Simulation summary

When an O atom (bonded to 3 In; to 3 In and 1 Ga without the defect; 2.53 Å from the defect) at an O vacancy (charge +2; the missing O was bonded to 2 In and 2 Zn; nearest metals Zn at 2.1 Å, In at 2.3 Å, In at 2.4 Å, Zn at 2.6 Å and Ga at 3.2 Å) in amorphous InGaZnO4 is calculated with r2SCAN (remark: such values missed their lab check; a learned potential made the glass), the ¹⁷O NMR quadrupolar coupling parameter C_Q is 4.16 MHz and the quadrupolar asymmetry is 0.67.
We ran r²SCAN+rVV10 on InCl3 adsorbed on Si(100)-(2×1), with one Cl on each dimer atom (coverage 0.85 per nm², intact) (remark: not checked against measurements; counts from the monomer, though the vapour can be largely dimers) and found that its adsorption energy, negative when adsorption is favourable is -0.52 eV.
We ran r²SCAN+rVV10 on rescaled PBEsol geometries on the B step (close-packed, with a triangular microfacet) on the (111) surface of cobalt disilicide (CaF2 type, unreconstructed, intact Si-Co-Si terrace layer, step height 1 layer, vicinal plane (553), terrace width 14.1 Å, 3rd lowest-energy edge (PBEsol, midpoint μ), min. CN = 4 at Co, ΔN_Si = −1 per period vs. bulk + terraces) (remark: this method missed its lab check; run without spin, though a magnetic state lies lower) and found that its step formation energy per period at chemical potentials midway between the elemental limits is 1546 meV, its step energy per unit length at chemical potentials midway between the pure-element limits is 412.0 meV/Å, its E_step per period (Co-rich, μ_Co = μ of pure Co) is 1222 meV and its E_step per period (Si-rich, μ_Si = μ of pure Si) is 1871 meV.
We ran LDA on tetragonal (P42/nmc) ZrO2 with Sc on 6.25% of the cation sites and compensating vacancies on 1.56% of the O sites (clamped to the polar phase's (111) plane at -2% biaxial strain, in its own lowest orientation, one quasi-random Zr30Sc2O63 cell) (remark: the same calculation in r2SCAN+rVV10 missed its lab check) and found that its ⟨ε^S⟩, static relative permittivity is 37.7, its static ε_zz at fixed strain, z along the film normal and the fourfold axis at about 55° to z is 47.4, its smallest principal component of the clamped static dielectric tensor is 21.3, its intermediate principal component of the static permittivity tensor (clamped) is 34.1 and its maximum principal value of the clamped static dielectric tensor (constant strain) is 57.5.
We ran optB88-vdW//rev-vdW-DF2 on the reaction Ru(acac)2(CO)* → Ru(acac)2* + CO* on Ru(0001) (acac: acetylacetonate) (remark: the same calculation in rev-vdW-DF2 missed its lab check) and found that its intrinsic activation energy of the surface step, from the adsorbed reactant is 0.37 eV.
When MoOCl4 adsorbed on a full inhibitor layer of 3-hexyne (bound by hexyne → C6H9* + ½ H2; 3.3 per nm²) on bare Mo(110) (1.54 nm² cell) is calculated with transition-state theory on r²SCAN+rVV10 (remark: not checked against measurements; the adsorbed precursor is ionized, so this holds only at about one per cell; with estimated vibrations), the activation energy for molecular desorption from the Arrhenius equation at 400 °C is 1.80 eV, the log₁₀ of the Arrhenius prefactor for desorption of the intact molecule, in s⁻¹, at 400 °C is 16.6, the log10 of the rate constant for non-dissociative desorption in s⁻¹ at 250 °C is -0.8, the log10 of the rate constant for non-dissociative desorption in s⁻¹ at 400 °C is 3.1 and the log10 of the rate constant for non-dissociative desorption in s⁻¹ at 550 °C is 5.5.
We ran r²SCAN+rVV10 on CoCp(CO)2 adsorbed on bare rutile SnO2(110) (coverage 0.78 per nm², intact) and found that its substrate deformation energy E_def,sub is 1.72 eV, its adsorbate distortion energy is 1.71 eV, its interaction energy between the deformed adsorbate and the deformed surface is -5.23 eV and its adsorption energy contribution from nonlocal vdW correlation is -0.68 eV.
We ran r²SCAN-D4//ωB97X-D3(BJ) on the gas-phase dissociative electron attachment e⁻ + TaCl5(PMe3) → TaCl4(PMe3)⁻ + Cl (remark: not checked against measurements) and found that its thermochemical onset at 0 K is 2.20 eV.
We ran HSE06 ΔSCF on r²SCAN+rVV10 geometries on a C atom (bonded to 2 C and N) of intact adsorbed aniline on clean (0001) surface of β-Si3N4 (adsorbed at a surface density of 0.67 × 10¹⁴ per cm²) (remark: its lab check passed, but had no case like this; the surface is metastable, as it has a lower form) and found that its C 1s core ionization energy (relative to the vacuum level of the surface with no adsorbate, calibrated using one experimental peak) is 291.23 eV.
When Ni5Al3 (#65) (ideal stoichiometry, b axis longer than a axis) is calculated with r²SCAN + transition-state theory with r²SCAN vibrations (remark: this method missed its lab check on diffusion in compounds; a lower path may exist), the local Arrhenius slope −k_B ∂ln D/∂(1/T) at 300 °C for net-transport, non-tracer D of whole formula units along a is 3.82 eV, the log10 of the mass-transport (not tracer) diffusion coefficient of whole formula units in cm²/s at 100 °C along the a axis is -51.3, the log10 of the mass-transport (not tracer) diffusion coefficient of whole formula units in cm²/s at 300 °C along the a axis is -33.4, the log10 of the mass-transport (not tracer) diffusion coefficient of whole formula units in cm²/s at 400 °C along the a axis is -28.4, the D_0 for net transport of whole formula units (not tracer), ∥ a is 2 cm²/s and the activation volume ΔV* of the net-transport diffusion coefficient of complete formula units along a (not a tracer coefficient) is 0.94 atomic volumes.
We ran PBEsol on HSE06 geometries on a vacancy of O in HfSiO4 (I41/amd) (charge -1, spin 1/2, about Cs symmetry, nucleus: Hf with 7 O at 2.14 to 2.76 Å, with the most spin) (remark: hardly checked against measurements for such a metal; this charge is never the stable one; the orbital term is left out, and may be large; the isotropic part lacks core polarization) and found that its isotropic component of the ¹⁷⁷Hf hyperfine tensor is -28.6 MHz and its ¹⁷⁷Hf anisotropic hyperfine parameter b (A∥ = a + 2b) is -9.07 MHz.
When layered hexagonal Al0.67Sc0.33N alloyed with Ga (8.33% of the cation sublattice), flat layers imposed (lattice-matched in plane to wurtzite (0001), biaxially strained by 0%, one SQS supercell (Al28Sc16Ga4N48)) is calculated with r²SCAN+rVV10 (remark: not checked against measurements), the relative energy (wurtzite film = 0) is 244.8 meV per formula unit.
When a free-standing (011) film of 3 cation layers cut from polar orthorhombic (Pca21) Hf0.5Zr0.5O2 (polar axis c, Hf and Zr in alternate planes, bare, faces named by its polarization as cut) is calculated with PBEsol on r²SCAN+rVV10 geometries (remark: not checked against measurements; the film left that phase as it relaxed, and what it became depends on the search), the slab energy in excess of the bulk crystal divided by the total area of both surfaces is 1.397 J/m^2, the energy with respect to the bulk monoclinic (P21/c) phase is 1144.8 meV per cation and the vacuum level step across the film (positive-polarization side minus negative-polarization side) is -1.31 eV.
We ran LAK on r²SCAN geometries on an In atom (bonded to 5 O; 3.85 Å from the defect) at an O vacancy (charge 0; the missing O was bonded to 2 In and 1 Ga; nearest metals Ga at 1.5 Å, In at 1.7 Å, In at 2.7 Å, Ga at 3.1 Å and Ga at 3.2 Å) in amorphous ternary oxide containing indium and gallium in a mole ratio of 1 to 1 (remark: such values missed their lab check, which had only other elements; a learned potential made the glass) and found that its ¹¹⁵In quadrupolar coupling constant C_Q is -184 MHz.
When the reaction O-H* + Hf(OiPr)4 → O-Hf(OiPr)3* + iPrOH (Hf(OiPr)4 = tetraisopropoxohafnium) on amorphous WO3 with 4.1 OH per nm² (a model of tungsten's native oxide) (1.46 nm² cell, gas at 10 Pa) is calculated with transition-state theory on optB88-vdW//r²SCAN+rVV10 (remark: not checked against measurements; an upper limit; one patch of a glass that a learned potential made; other bonds change too), the activation energy from the local Arrhenius slope for gaseous product desorption at 250 °C is 1.17 eV and the decadic logarithm of the rate constant for release of the gaseous product from the surface in s⁻¹ at 250 °C is 7.2.
We ran HSE06 on a Si dangling bond (backed by two Ge and one O) with added O near the interface of HfO2/SiO2 on Si0.75Ge0.25(001) strained to Si (0.4 Å deep in Si0.75Ge0.25 from interface 4, the bottom (001) face of Si0.75Ge0.25 in contact with SiO2) (remark: one site in one model; the passivant also bonds to other atoms) and found that its total spin magnetic moment (q = -1) is 0.00 μB, its closest-neighbor bond length of the O atom, to Si, charge state -1 is 1.638 Å and its IAO partial charge on O (charge state -1) is -0.89 e.
We ran transition-state theory on HSE06-D3(BJ)//r²SCAN+rVV10 with a ωB97M-V cluster correction on the etch step (*O)2Si(OH)2 + H2O(g) → (*O)Si(OH)3 + *OH (H2O breaking the Si-O back bond; once the site has reacted with 1 H2O) on α-cristobalite SiO2(101) with 4.9 single silanols per nm² (1.63 nm² cell) (remark: r2SCAN+rVV10 missed its lab check on barriers; a higher saddle may lie on the way) and found that its log10 of the forward rate per vacant site (s⁻¹) from the gas at a reactant partial pressure of 1 Torr and 250 °C is -6.5, its log10 of the forward rate per vacant site (s⁻¹) from the gas at a reactant partial pressure of 1 Torr and 600 °C is -3.3, its log10 of the forward rate constant (s⁻¹) at 25 °C, starting from the adsorbed reactant is -12.4, its log10 of the forward rate constant (s⁻¹) at 250 °C, starting from the adsorbed reactant is -2.0 and its log10 of the forward rate constant (s⁻¹) at 600 °C, starting from the adsorbed reactant is 3.5.
When the gas-phase protolysis CoCp2 + HCl → CoCpCl + CpH is calculated with r²SCAN-D4 on a saddle from the learned potential OrbMol-v2 (remark: not checked against measurements; DFT didn't confirm this saddle), the transition-state electronic energy relative to the separated reactants (quartet path) is 61.0 kJ/mol.
When WI4 on Si-terminated tetragonal WSi2(112) is calculated with r²SCAN+rVV10//rev-vdW-DF2 (remark: the same calculation in rev-vdW-DF2 missed its lab check on binding energies; the surface itself rearranges; some starts fell apart, so it may be short-lived), the adsorption free energy in the harmonic approximation at 200 °C and 10 Pa is -2.31 eV, the adsorption free energy in the harmonic approximation at 300 °C and 10 Pa is -2.02 eV and the adsorption free energy in the harmonic approximation at 400 °C and 10 Pa is -1.73 eV.
When F on O's site in amorphous In-Ga-Zn oxide (In:Ga:Zn = 4:1:1) (at an O site originally bonded to In at 2.08 Å, In at 2.12 Å, In at 2.13 Å) is calculated with DD-PBE0 (remark: a learned potential made the glass; not checked against measurements; one site in one model), the reaction energy E_r for occupying the vacant O site from ½F2 (charge state going from 0 to +1, electron chemical potential at the CBM, negative if downhill) is -4.36 eV and the reaction energy E_r for occupying the vacant O site from ½F2 (charge state going from +2 to +1, electron chemical potential at the CBM, negative if downhill) is -4.61 eV.
We ran r2SCAN on Si_Al at the RhAl(110)/α-quartz SiO2(0001) coincidence interface with O-terminated SiO2 (substituting for Al 1.0 Å from the interface plane, one solute atom per 1.25 nm², matched at 10:6 surface cells, rotated by 0°, SiO2 strained by 0.9% and -1.1%) (remark: not checked against measurements; an idealized interface, with no sites tried inside the SiO2; the partner has distorted) and found that its E_seg relative to a substitutional site in bulk RhAl (negative if bound) is -0.82 eV.
We ran HISS on a Si DB backed by three N atoms near the interface of Si3N4 with the polar faces of Al0.25Ga0.75N (a-Si3N4/Al0.25Ga0.75N(000-1) N-face, interface 2, 5.1 Å into the a-Si3N4) (remark: one site in one model; shallow levels aren't counted) and found that its stable charge state at the VBM of Al0.25Ga0.75N is 1 e and its charge state with the lowest formation energy for E_F at the CBM of Al0.25Ga0.75N is -1 e.
We ran PBE0-D3(BJ)//ωB97X-D3(BJ) on H-atom loss on electron ionization of gaseous AlH3(OH2) (products: AlH2(OH2)⁺ + H + 2 e⁻) (remark: not checked against measurements) and found that its thermochemical onset at 0 K is 9.22 eV.
When an In atom (neighbours O at 2.05, 2.06, 2.16, 2.25, 2.37 and 2.51 Å; nearest metal Zn at 3.24 Å; 2.63 Å from the defect) at interstitial H (charge +1; as a hydroxyl; nearest metals Ga at 2.5 Å, In at 2.5 Å, In at 2.6 Å, Ga at 2.7 Å and In at 2.8 Å) in non-crystalline In–Ga–Zn oxide with [In]:[Ga]:[Zn] = 4:2:3 is calculated with LAK on r²SCAN geometries (remark: such values missed their lab check, which had only other elements; a learned potential made the glass), the ¹¹⁵In quadrupolar coupling constant C_Q is -345 MHz and the quadrupolar asymmetry is 0.71.